Within B2GP-PLYP-D3(BJ)//ωB97X-D3(BJ), the gas-phase dissociative ionization e⁻ + Ru(acac)(CO)2 → Ru(CO)2 + acac⁺ (rearranged) + 2 e⁻ (acac: acetylacetonato) (remark: not checked against measurements) is found to have a reaction threshold energy from thermochemistry at 0 K of 12.65 eV. dissociative ionization of gaseous GeF4(PH3) by electron impact to give GeF4 + PH3⁺ + 2 e⁻ was studied in PBE0-D3(BJ)//ωB97X-D3(BJ) (remark: not checked against measurements), where its reaction threshold energy from thermochemistry at 0 K equals 9.87 eV. the reaction ZrF2(OH)(g) + e⁻ → ZrF(OH)⁻(g) + F(g) was studied in PBE0-D3(BJ)//ωB97X-D3(BJ) (remark: not checked against measurements), where its reaction threshold energy from thermochemistry at 0 K equals 6.12 eV. Within PBE0-D3(BJ)//ωB97X-D3(BJ), the gas-phase reaction of Mo(O2CH) with a free electron to produce Mo and the O2CH⁻ anion (remark: not checked against measurements) is found to have a reaction threshold energy from thermochemistry at 0 K of 0.17 eV. Within ωB97M-V//ωB97X-D3(BJ), dissociative ionization of gaseous TiCl2(NH2)2 by electron impact to give TiCl2(NH2) + NH2⁺ + 2 e⁻ (remark: not checked against measurements; unsure, as CCSD(T) disagrees) is found to have a reaction threshold energy from thermochemistry at 0 K of 14.38 eV. the gas-phase dissociative electron attachment e⁻ + AcOMe → CH3CO⁻ + OCH3 (parent molecule: methyl acetate) was studied in CCSD(T)//ωB97X-D3(BJ) (remark: not checked against measurements), where its reaction threshold energy from thermochemistry at 0 K equals 3.84 eV. Within B2GP-PLYP-D3(BJ)//ωB97X-D3(BJ), dissociative ionization of gaseous Fe(C4H6)(CO)3 by electron impact to give Fe(C4H6)(CO)2 + CO⁺ + 2 e⁻ (ligand: butadiene) (remark: not checked against measurements; the double hybrid and the other functionals disagree; a ground state's spin is unsure; spin-contaminated) is found to have a reaction threshold energy from thermochemistry at 0 K of 17.46 eV. Within CCSD(T)//ωB97X-D3(BJ), dissociative electron ionisation of isolated RhI3 to RhI2⁺ + I + 2e⁻ (cation rearranged) (remark: not checked against measurements; a large triples correction; includes a large, rough spin-orbit shift; a ground state's spin is unsure) is found to have a reaction threshold energy from thermochemistry at 0 K of 10.50 eV.